Relaxed structures from a DFT study of an O vacancy near the interface of monoclinic ZrO2(001) on amorphous SiO2

They can include metastable forms and reference structures, such as a clean host or a free molecule. Learned potentials proposed many of the starting structures, and made any amorphous part.

A periodic cell (O177Si39Zr50, charge +1, net moment 1 μB), relaxed in r2SCAN:
266
Lattice="11.5549 0 0 0.1303 11.6515 0 0 0 26.6745" pbc="T T T"
O 10.638 1.866 0.093
O 0.559 4.144 0.093
O 2.93 8.738 0.094
O 8.011 8.875 0.062
O 3.518 11.441 0.072
O 1.278 6.827 0.221
O 6.239 4.255 0.32
O 2.819 2.316 0.493
O 9.75 5.36 0.521
O 0.611 9.393 0.482
O 7.528 0.236 0.619
Zr 5.756 11.494 0.624
Zr 10.102 9.079 0.957
Zr 3.328 6.807 1.131
Zr 7.868 4.504 1.242
Zr 0.823 2.251 1.253
Zr 9.224 0.775 1.388
Zr 4.805 3.208 1.39
Zr 2.442 10.203 1.546
Zr 0.103 5.613 1.609
Zr 6.893 8.059 1.678
O 1.224 0.322 1.788
O 8.397 2.681 1.801
O 3.745 4.951 1.819
O 5.874 9.741 1.826
O 10.755 7.427 2.03
O 5.509 1.446 2.356
O 7.783 6.206 2.447
O 10.206 10.748 2.405
O 0.909 3.816 2.578
O 3.279 8.437 2.586
O 8.651 8.7 2.692
O 10.913 1.739 2.754
O 6.367 4.003 2.839
O 1.772 6.311 2.776
O 3.912 11.027 2.794
O 3.535 2.846 3.21
O 10.383 5.144 3.219
O 8.197 0.535 3.272
O 1.246 9.812 3.268
O 5.821 7.566 3.357
Zr 7.214 2.282 3.716
Zr 9.569 7.019 3.74
Zr 0.35 11.646 3.693
Zr 2.654 4.618 3.757
Zr 4.866 9.413 3.768
Zr 4.006 1.054 4.038
Zr 8.74 10.379 4.105
Zr 10.944 3.361 4.189
Zr 6.362 5.696 4.173
Zr 1.77 8.011 4.164
O 1.958 0.761 4.439
O 8.934 3.027 4.534
O 4.368 5.358 4.532
O 6.711 10.041 4.457
O 11.322 7.562 4.602
O 5.899 1.314 5.043
O 1.308 3.652 5.135
O 8.265 5.968 5.115
O 10.621 10.633 5.064
O 3.661 8.313 5.173
O 11.25 1.471 5.371
O 6.667 3.8 5.418
O 2.092 6.112 5.43
O 9.036 8.438 5.382
O 4.428 10.798 5.373
O 3.614 2.087 5.906
O 1.359 9.06 5.929
O 8.333 11.404 5.916
O 10.568 4.435 5.97
O 5.989 6.692 6.018
Zr 1.606 1.731 6.343
Zr 6.33 11.029 6.337
Zr 8.542 4.07 6.4
Zr 3.956 6.389 6.428
Zr 10.931 8.669 6.398
Zr 9.969 0.404 6.743
Zr 5.352 2.76 6.749
Zr 0.771 5.092 6.829
Zr 7.747 7.392 6.815
Zr 3.131 9.72 6.785
O 6.793 9.196 7.143
O 2.182 11.533 7.09
O 9.061 2.251 7.184
O 4.438 4.578 7.205
O 11.428 6.909 7.288
O 6.234 1.043 7.681
O 10.949 10.351 7.676
O 1.647 3.372 7.751
O 8.621 5.694 7.794
O 4.02 8.012 7.8
O 0.1 1.27 7.996
O 7.076 3.627 8.043
O 4.823 10.578 7.974
O 2.465 5.939 8.083
O 9.425 8.236 8.069
O 8.85 0.057 8.534
O 1.991 9.35 8.53
O 4.276 2.43 8.564
O 11.208 4.726 8.656
O 6.68 7.065 8.702
Zr 1.092 11.188 8.948
Zr 7.97 1.874 8.97
Zr 3.342 4.232 9.045
Zr 5.704 8.868 9.008
Zr 10.303 6.559 9.141
Zr 4.719 0.593 9.333
Zr 0.144 2.907 9.427
Zr 9.437 9.901 9.401
Zr 7.14 5.239 9.487
Zr 2.501 7.607 9.509
O 2.717 0.216 9.733
O 7.445 9.571 9.792
O 5.133 4.897 9.939
O 9.705 2.409 9.95
O 0.526 7.132 9.989
O 6.615 0.841 10.3
O 11.321 10.203 10.251
O 2.014 3.194 10.358
O 9.009 5.414 10.449
O 4.437 7.794 10.443
O 0.457 0.984 10.611
O 7.391 3.306 10.596
O 5.178 10.304 10.575
O 2.854 5.634 10.696
O 9.759 7.972 10.787
O 4.33 1.638 11.116
O 2.108 8.93 11.15
O 9.014 11.06 11.173
O 11.318 3.901 11.312
Zr 2.311 1.209 11.613
O 6.742 6.172 11.587
Zr 9.269 3.644 11.674
Zr 4.734 5.953 11.72
Zr 7.103 10.542 11.681
Zr 0.099 8.326 11.783
Zr 6.155 2.214 11.853
Zr 10.802 11.642 11.903
Zr 3.863 9.54 11.966
Zr 1.548 4.631 12.1
O 3.045 11.234 12.421
Zr 8.463 7.091 12.472
O 7.582 8.835 12.453
O 5.014 3.867 12.576
O 1.468 6.945 12.631
O 11.031 9.917 12.758
O 9.679 1.669 12.905
O 2.546 2.911 12.927
O 7.245 0.687 12.951
O 7.643 3.098 13.125
O 4.009 7.777 13.076
O 0.682 0.635 13.219
O 9.418 4.976 13.165
O 5.492 10.609 13.154
O 10.557 7.12 13.255
O 3.287 5.451 13.354
Si 4.006 3.099 13.624
O 4.763 1.586 13.677
Si 8.274 1.726 13.733
O 0.457 4.831 13.711
Si 2.715 6.946 13.66
Si 10.656 5.631 14.009
Si 5.036 0.042 14.313
O 1.572 9.887 14.315
O 8.149 7.003 14.457
Si 0.825 11.365 14.54
O 3.909 3.556 15.123
O 2.279 7.47 15.133
O 3.934 11.09 15.126
O 10.868 11.109 15.117
O 8.199 1.695 15.354
O 6.131 0.258 15.467
O 10.48 5.431 15.604
Si 1.594 8.868 15.6
O 9.037 9.2 15.629
O 1.524 0.383 15.779
Si 8.316 7.748 15.869
O 11.602 8.733 16.034
Si 10.427 9.869 16.082
Si 6.886 1.398 16.315
Si 2.919 11.188 16.364
O 5.989 2.749 16.523
O 6.858 7.932 16.517
Si 4.599 3.604 16.571
O 2.45 9.665 16.737
O 4.774 5.177 16.885
Si 10.358 5.915 17.139
O 9.145 6.979 17.06
O 3.442 0.307 17.61
O 3.498 2.971 17.56
O 0.186 6.613 17.606
O 10.309 10.444 17.571
O 4.63 7.762 17.705
O 7.216 0.78 17.77
Si 6.13 8.393 17.867
Si 4.229 6.212 18.014
O 6.349 9.985 17.96
O 2.648 6.082 18.226
O 10.119 4.741 18.273
Si 3.077 1.675 18.412
O 1.502 1.652 18.735
Si 1.21 6.451 18.84
Si 7.071 11.178 18.789
Si 10.125 10.712 19.14
O 6.689 7.782 19.277
O 5.003 5.749 19.357
O 8.522 10.796 19.43
O 10.782 0.417 19.523
O 3.99 1.735 19.726
Si 10.817 4.428 19.735
O 1.307 7.825 19.669
O 0.644 5.277 19.8
Si 0.381 1.48 19.897
O 11.167 2.886 20.021
O 10.827 9.515 19.988
O 5.999 11.501 19.956
Si 6.187 6.51 20.137
O 7.432 5.521 20.366
Si 0.723 9.035 20.537
O 1.825 10.238 20.496
Si 4.836 0.811 20.735
O 9.856 4.861 20.968
O 1.179 1.015 21.256
O 3.689 0.013 21.601
O 5.82 1.781 21.563
Si 8.388 5.046 21.576
O 5.543 6.895 21.588
Si 2.215 11.352 21.624
O 5.235 4.273 22.083
O 0.561 8.591 22.097
O 7.77 3.642 22.171
Si 6.266 3.062 22.412
Si 5.112 5.779 22.677
O 8.403 6.226 22.719
O 1.754 10.713 23.071
O 3.659 5.961 23.31
Si 0.789 9.435 23.453
O 6.11 2.533 23.948
O 6.128 5.878 23.938
Si 7.518 6.664 24.012
O 10.924 9.921 24.04
O 7.246 8.239 24.252
O 10.258 0.733 24.394
O 11.501 3.011 24.481
O 8.412 10.505 24.536
O 3.59 1.479 24.644
O 1.817 4.864 24.58
O 1.389 8.483 24.626
Si 3.359 5.28 24.756
O 10.837 5.507 24.816
Si 9.937 10.885 24.851
Si 4.871 2.472 24.957
O 4.215 3.935 25.067
Si 0.416 4.413 25.15
Si 11.257 1.632 25.252
O 8.269 6.104 25.343
Si 7.394 9.486 25.292
O 1.175 1.028 25.71
O 6.056 10.274 25.716
Si 9.81 6.253 25.81
Si 2.801 1.11 26.015
O 3.71 6.267 25.955
O 10.287 7.757 26.058
Si 1.436 8.323 26.224
O 5.319 1.862 26.414
O 10.07 10.864 26.477

A periodic cell (O177Si39Zr50, charge +2), relaxed in HSE06:
266
Lattice="11.5549 0 0 0.1303 11.6515 0 0 0 26.6745" pbc="T T T"
O 10.654 1.865 0.136
O 2.92 8.729 0.132
O 8.009 8.848 0.053
O 3.537 11.459 0.116
O 0.543 4.154 0.16
O 1.259 6.846 0.251
O 6.252 4.326 0.397
O 9.724 5.374 0.514
O 0.623 9.411 0.491
O 2.832 2.333 0.558
Zr 5.783 11.502 0.634
O 7.541 0.223 0.671
Zr 10.167 9.104 0.956
Zr 3.135 6.805 1.207
Zr 0.828 2.247 1.294
Zr 7.887 4.491 1.291
Zr 9.233 0.777 1.426
Zr 4.805 3.233 1.437
Zr 2.453 10.221 1.576
Zr 11.579 5.588 1.655
Zr 7.061 8.127 1.748
O 1.239 0.321 1.82
O 8.393 2.666 1.826
O 5.893 9.716 1.811
O 3.73 4.986 1.874
O 10.706 7.423 2.057
O 5.497 1.464 2.383
O 7.792 6.235 2.433
O 10.207 10.745 2.425
O 0.877 3.812 2.62
O 3.253 8.411 2.59
O 8.645 8.735 2.735
O 10.925 1.72 2.777
O 1.708 6.298 2.786
O 3.93 10.994 2.818
O 6.387 4.007 2.871
O 3.544 2.859 3.236
O 10.345 5.13 3.233
O 5.738 7.493 3.19
O 8.206 0.541 3.301
O 1.257 9.815 3.279
Zr 7.212 2.282 3.744
Zr 0.363 11.643 3.717
Zr 2.644 4.611 3.782
Zr 9.582 7.005 3.792
Zr 4.875 9.386 3.759
Zr 4.01 1.052 4.057
Zr 10.944 3.336 4.231
Zr 6.335 5.702 4.181
Zr 1.759 8.016 4.201
Zr 8.743 10.414 4.156
O 1.965 0.764 4.445
O 8.934 3.023 4.545
O 6.715 9.988 4.455
O 4.361 5.341 4.553
O 11.323 7.555 4.617
O 5.897 1.308 5.048
O 8.239 5.976 5.104
O 10.618 10.653 5.079
O 1.307 3.652 5.157
O 3.654 8.32 5.16
O 11.264 1.471 5.379
O 6.672 3.794 5.424
O 2.098 6.112 5.423
O 9.055 8.428 5.391
O 4.447 10.78 5.364
O 3.622 2.071 5.909
O 1.356 9.051 5.933
O 8.325 11.397 5.929
O 10.565 4.436 5.965
O 5.975 6.735 5.966
Zr 6.318 11.02 6.344
Zr 1.617 1.727 6.355
Zr 8.539 4.062 6.404
Zr 3.953 6.383 6.429
Zr 10.929 8.663 6.423
Zr 9.974 0.408 6.769
Zr 5.353 2.76 6.761
Zr 0.769 5.087 6.846
Zr 7.738 7.394 6.823
Zr 3.135 9.722 6.79
O 6.794 9.196 7.14
O 2.179 11.525 7.076
O 9.057 2.245 7.175
O 4.447 4.583 7.2
O 11.424 6.903 7.282
O 6.222 1.034 7.673
O 10.943 10.344 7.673
O 1.645 3.365 7.751
O 8.605 5.696 7.771
O 4.013 8.011 7.781
O 0.107 1.259 7.987
O 7.085 3.616 8.031
O 4.827 10.57 7.96
O 2.47 5.929 8.063
O 9.428 8.229 8.062
O 8.863 0.06 8.532
O 2.004 9.358 8.52
O 4.287 2.438 8.555
O 11.218 4.724 8.638
O 6.673 7.061 8.668
Zr 1.099 11.188 8.941
Zr 7.973 1.873 8.964
Zr 3.347 4.233 9.036
Zr 5.708 8.866 8.997
Zr 10.304 6.553 9.134
Zr 4.718 0.595 9.327
Zr 0.146 2.906 9.43
Zr 9.435 9.896 9.406
Zr 7.141 5.237 9.48
Zr 2.497 7.607 9.501
O 2.716 0.239 9.7
O 7.443 9.573 9.775
O 9.705 2.418 9.922
O 5.136 4.903 9.916
O 0.525 7.134 9.963
O 11.32 10.22 10.227
O 6.613 0.852 10.281
O 2.015 3.205 10.345
O 9.009 5.397 10.404
O 4.436 7.801 10.41
O 0.468 0.985 10.6
O 7.397 3.304 10.57
O 5.182 10.3 10.552
O 2.862 5.636 10.667
O 9.771 7.963 10.761
O 4.334 1.63 11.091
O 2.114 8.902 11.126
O 9.021 11.036 11.163
O 11.319 3.894 11.28
Zr 2.321 1.209 11.594
Zr 9.272 3.64 11.645
O 6.744 6.178 11.55
Zr 4.738 5.952 11.687
Zr 7.105 10.541 11.663
Zr 6.156 2.216 11.833
Zr 0.098 8.307 11.764
Zr 3.866 9.535 11.935
Zr 10.817 11.625 11.888
Zr 1.553 4.626 12.08
O 7.576 8.838 12.426
O 3.03 11.216 12.354
O 5.022 3.874 12.533
Zr 8.446 7.099 12.483
O 1.459 6.925 12.605
O 11.056 9.902 12.719
O 7.238 0.687 12.915
O 9.675 1.651 12.864
O 2.559 2.912 12.901
O 4.007 7.759 13.02
O 7.657 3.086 13.078
O 9.404 4.983 13.122
O 5.48 10.618 13.121
O 0.677 0.612 13.204
O 10.541 7.113 13.227
O 3.287 5.441 13.306
O 4.782 1.607 13.633
Si 4.019 3.12 13.595
Si 2.718 6.936 13.62
Si 8.277 1.716 13.699
O 0.44 4.819 13.659
Si 10.645 5.622 13.974
Si 5.04 0.062 14.278
O 1.581 9.879 14.291
O 8.116 7.005 14.441
Si 0.813 11.34 14.525
O 3.956 3.585 15.091
O 2.3 7.466 15.089
O 10.859 11.064 15.094
O 3.914 11.164 15.081
O 8.196 1.694 15.316
O 6.134 0.264 15.43
O 10.483 5.416 15.565
Si 1.626 8.863 15.573
O 9.071 9.138 15.638
O 1.491 0.356 15.774
Si 8.3 7.717 15.873
O 11.647 8.725 16.036
Si 10.449 9.832 16.082
Si 6.89 1.395 16.289
Si 2.914 11.194 16.335
O 5.997 2.744 16.51
O 6.857 7.95 16.528
Si 4.609 3.6 16.558
O 2.505 9.654 16.688
O 4.769 5.162 16.915
O 9.098 6.892 17.039
Si 10.336 5.862 17.112
O 3.492 2.945 17.51
O 3.417 0.297 17.597
O 0.137 6.591 17.601
O 10.323 10.409 17.566
O 7.219 0.762 17.734
O 4.618 7.749 17.69
Si 6.108 8.391 17.873
Si 4.194 6.211 18.015
O 6.322 9.982 17.986
O 10.117 4.672 18.227
O 2.608 6.093 18.196
Si 3.067 1.672 18.388
O 1.497 1.667 18.725
Si 1.169 6.432 18.826
Si 7.07 11.182 18.777
Si 10.124 10.702 19.127
O 6.645 7.775 19.287
O 4.924 5.771 19.387
O 8.523 10.795 19.406
O 10.784 0.406 19.491
O 3.986 1.736 19.698
Si 10.793 4.392 19.704
O 1.254 7.791 19.68
O 0.613 5.247 19.777
Si 0.376 1.468 19.878
O 11.152 2.862 20.03
O 10.813 9.519 20.002
O 6.027 11.548 19.955
Si 6.128 6.513 20.146
O 7.359 5.507 20.359
Si 0.7 9.015 20.541
O 1.823 10.195 20.497
Si 4.828 0.826 20.718
O 9.802 4.84 20.907
O 1.173 0.983 21.23
Si 8.351 5.044 21.538
O 3.685 0.003 21.566
O 5.765 1.808 21.585
O 5.505 6.902 21.608
Si 2.217 11.329 21.597
O 0.538 8.59 22.11
O 7.731 3.66 22.173
O 5.192 4.291 22.152
Si 6.233 3.077 22.43
Si 5.106 5.805 22.721
O 8.403 6.247 22.66
O 1.766 10.706 23.057
O 3.69 6.01 23.432
Si 0.795 9.446 23.446
O 6.163 5.916 23.945
O 6.109 2.544 23.972
Si 7.552 6.701 23.962
O 10.947 9.943 24.068
O 7.267 8.273 24.228
O 10.29 0.757 24.434
O 11.546 3.035 24.537
O 1.397 8.501 24.635
O 8.434 10.53 24.555
O 3.606 1.523 24.707
O 1.887 4.886 24.728
Si 3.427 5.319 24.873
O 10.899 5.533 24.855
Si 9.957 10.909 24.865
Si 4.898 2.498 25.008
O 4.274 3.97 25.177
Si 0.458 4.431 25.213
Si 11.282 1.655 25.295
O 8.322 6.156 25.283
Si 7.408 9.503 25.28
O 6.082 10.291 25.733
O 1.197 1.061 25.776
Si 9.834 6.274 25.806
Si 2.824 1.139 26.071
O 3.78 6.298 26.093
O 10.322 7.769 26.093
Si 1.435 8.343 26.222
O 5.347 1.89 26.467
O 10.07 10.867 26.496

A periodic cell (O177Si39Zr50, charge +1, net moment 1 μB), relaxed in HSE06:
266
Lattice="11.5549 0 0 0.1303 11.6515 0 0 0 26.6745" pbc="T T T"
O 10.61 1.856 0.137
O 0.505 4.137 0.123
O 8.008 8.927 0.098
O 3.493 11.429 0.109
O 1.183 6.811 0.234
O 2.892 8.707 0.156
O 6.239 4.205 0.378
O 0.599 9.39 0.521
O 7.519 0.287 0.629
O 2.798 2.299 0.557
O 9.675 5.397 0.593
Zr 5.763 11.516 0.647
Zr 10.107 9.092 0.995
Zr 3.45 6.806 1.111
O 5.4 7.023 1.215
Zr 0.799 2.263 1.276
Zr 7.811 4.527 1.332
Zr 9.208 0.788 1.409
Zr 4.766 3.209 1.424
Zr 0.114 5.646 1.629
Zr 2.424 10.199 1.574
Zr 6.897 8.106 1.657
O 1.204 0.329 1.816
O 8.388 2.707 1.842
O 3.594 4.864 1.78
O 5.895 9.821 1.903
O 10.736 7.432 2.067
O 5.492 1.45 2.387
O 10.2 10.785 2.429
O 0.9 3.833 2.601
O 7.669 6.27 2.618
O 3.315 8.474 2.635
O 8.685 8.724 2.739
O 10.914 1.761 2.781
O 1.767 6.346 2.802
O 3.88 11.067 2.831
O 6.358 3.986 2.883
O 8.181 0.532 3.282
O 3.584 2.891 3.292
O 10.382 5.168 3.262
O 1.251 9.829 3.295
Zr 0.225 0.015 3.701
Zr 7.23 2.262 3.723
Zr 2.652 4.654 3.74
Zr 9.579 7.04 3.773
Zr 4.855 9.509 3.763
Zr 4.007 1.087 4.074
Zr 8.751 10.38 4.123
Zr 10.947 3.385 4.202
Zr 1.797 8.028 4.169
Zr 6.42 5.587 4.277
O 1.958 0.804 4.449
O 4.394 5.502 4.441
O 6.721 10.021 4.503
O 8.925 3.053 4.557
O 11.339 7.598 4.614
O 5.911 1.356 5.069
O 1.312 3.68 5.143
O 10.622 10.652 5.07
O 8.31 5.968 5.198
O 3.697 8.352 5.174
O 11.256 1.48 5.38
O 6.679 3.846 5.445
O 2.129 6.125 5.434
O 9.061 8.447 5.409
O 4.452 10.841 5.387
O 3.625 2.078 5.948
O 1.391 9.049 5.947
O 8.344 11.417 5.923
O 10.592 4.416 6.003
O 6.011 6.765 5.961
Zr 1.608 1.747 6.341
Zr 6.355 11.03 6.348
Zr 8.587 4.076 6.43
Zr 3.979 6.431 6.403
Zr 10.962 8.673 6.402
Zr 9.983 0.409 6.746
Zr 5.357 2.765 6.772
Zr 0.799 5.104 6.833
Zr 7.777 7.406 6.836
Zr 3.148 9.743 6.789
O 2.178 11.539 7.076
O 9.072 2.245 7.19
O 4.449 4.602 7.157
O 6.826 9.21 7.166
O 11.434 6.907 7.283
O 6.241 1.051 7.692
O 10.964 10.362 7.669
O 1.666 3.388 7.75
O 8.636 5.704 7.824
O 4.034 8.028 7.787
O 0.122 1.284 7.992
O 7.107 3.631 8.041
O 4.849 10.583 7.972
O 2.491 5.955 8.068
O 9.454 8.24 8.078
O 8.872 0.062 8.537
O 2.029 9.378 8.534
O 4.316 2.464 8.571
O 11.244 4.739 8.657
O 6.688 7.066 8.679
Zr 1.11 11.206 8.932
Zr 7.991 1.878 8.966
Zr 3.359 4.255 9.023
Zr 5.73 8.876 8.996
Zr 10.326 6.561 9.138
Zr 4.741 0.604 9.327
Zr 0.165 2.92 9.425
Zr 9.454 9.911 9.399
Zr 7.165 5.247 9.489
Zr 2.517 7.621 9.494
O 2.736 0.255 9.698
O 7.466 9.57 9.795
O 9.724 2.43 9.932
O 5.151 4.921 9.911
O 0.548 7.153 9.967
O 11.334 10.229 10.227
O 6.634 0.854 10.292
O 2.035 3.217 10.341
O 9.027 5.411 10.443
O 4.45 7.809 10.419
O 0.486 0.992 10.604
O 7.413 3.31 10.58
O 5.203 10.306 10.56
O 2.877 5.641 10.67
O 9.793 7.96 10.784
O 4.354 1.634 11.097
O 2.129 8.911 11.139
O 9.039 11.044 11.172
O 11.34 3.898 11.295
Zr 2.343 1.213 11.585
O 6.758 6.188 11.564
Zr 9.291 3.647 11.653
Zr 4.753 5.961 11.681
Zr 7.128 10.536 11.671
Zr 6.177 2.216 11.837
Zr 0.118 8.31 11.768
Zr 3.88 9.539 11.935
Zr 10.836 11.629 11.886
Zr 1.571 4.63 12.079
O 7.608 8.837 12.444
O 3.047 11.225 12.359
O 5.041 3.874 12.54
Zr 8.477 7.096 12.48
O 1.479 6.926 12.608
O 11.078 9.909 12.725
O 7.252 0.685 12.927
O 9.693 1.648 12.879
O 2.574 2.914 12.897
O 4.021 7.769 13.032
O 7.675 3.086 13.088
O 9.432 4.973 13.147
O 5.495 10.612 13.131
O 0.688 0.612 13.214
O 10.568 7.109 13.245
O 3.31 5.446 13.31
O 4.799 1.606 13.638
Si 4.033 3.117 13.592
Si 2.736 6.938 13.624
Si 8.292 1.715 13.707
O 0.472 4.823 13.676
Si 10.673 5.617 13.992
Si 5.052 0.061 14.279
O 1.591 9.874 14.301
O 8.151 6.999 14.45
Si 0.821 11.335 14.529
O 3.949 3.562 15.095
O 2.313 7.462 15.096
O 10.87 11.057 15.109
O 3.923 11.17 15.087
O 8.203 1.692 15.327
O 6.142 0.258 15.437
O 10.51 5.402 15.588
Si 1.64 8.858 15.581
O 9.084 9.139 15.665
O 1.497 0.349 15.783
Si 8.326 7.706 15.882
O 0.108 8.722 16.055
Si 10.464 9.83 16.102
Si 6.896 1.391 16.295
Si 2.923 11.193 16.339
O 5.999 2.739 16.515
O 6.878 7.919 16.538
Si 4.607 3.59 16.558
O 2.524 9.65 16.693
O 4.756 5.157 16.898
Si 10.365 5.855 17.133
O 9.133 6.893 17.052
O 3.5 2.94 17.526
O 3.42 0.295 17.605
O 0.176 6.572 17.615
O 10.345 10.409 17.586
O 7.219 0.756 17.742
O 4.641 7.735 17.71
Si 6.137 8.369 17.884
Si 4.219 6.194 18.027
O 6.354 9.96 17.985
O 10.129 4.686 18.27
O 2.638 6.085 18.254
Si 3.075 1.666 18.404
O 1.505 1.667 18.747
Si 7.078 11.17 18.782
Si 1.189 6.431 18.859
Si 10.137 10.706 19.147
O 6.679 7.754 19.295
O 4.992 5.725 19.363
O 8.533 10.8 19.415
O 10.792 0.413 19.511
O 3.996 1.722 19.711
O 1.259 7.801 19.692
Si 10.8 4.402 19.751
O 0.622 5.258 19.818
Si 0.386 1.471 19.905
O 10.819 9.524 20.027
O 6.018 11.517 19.951
O 11.165 2.868 20.056
Si 6.163 6.489 20.155
O 7.401 5.5 20.401
O 1.827 10.198 20.518
Si 0.706 9.016 20.571
Si 4.836 0.805 20.73
O 9.82 4.839 20.968
O 1.183 0.982 21.254
O 5.798 1.776 21.578
Si 8.363 5.026 21.603
O 5.496 6.882 21.591
Si 2.218 11.323 21.63
O 3.82 11.646 21.584
O 5.232 4.268 22.108
O 0.548 8.581 22.132
O 7.752 3.622 22.204
Si 6.245 3.048 22.438
Si 5.075 5.773 22.689
O 8.368 6.205 22.747
O 1.759 10.696 23.081
O 3.603 5.911 23.287
Si 0.786 9.431 23.483
O 6.062 2.518 23.971
O 6.077 5.921 23.953
Si 7.485 6.671 24.034
O 10.923 9.929 24.064
O 7.236 8.249 24.286
O 10.243 0.726 24.431
O 11.403 3.018 24.522
O 1.747 4.793 24.553
O 8.407 10.506 24.553
O 3.548 1.477 24.686
Si 3.275 5.25 24.733
O 1.375 8.497 24.673
O 10.786 5.521 24.881
Si 9.929 10.879 24.879
Si 4.826 2.473 24.983
O 4.173 3.937 25.084
Si 0.351 4.41 25.183
Si 11.22 1.638 25.293
Si 7.386 9.501 25.315
O 8.226 6.117 25.37
O 1.151 1.073 25.762
O 6.053 10.285 25.756
O 3.554 6.27 25.908
Si 9.754 6.266 25.869
Si 2.781 1.108 26.067
O 10.225 7.771 26.111
Si 1.406 8.294 26.268
O 5.265 1.865 26.444
O 10.053 10.861 26.505
